Simulation summary

Compound	Symmetry	System	Method	Mean Cl–Cd distance over 3 neighbors of the defect Cl atom in a 64-site cell with one k-point [Å]
zinc-blende CdTe	F-43m	Ag on Cd's site next to Cl on Te's site, charge 0, C3v symmetry	HSE06 at r²SCAN's lattice	2.769